At the LDA level, VPtTe4 (P2/m) shows a magnetic moment of 0.3 μB/atom.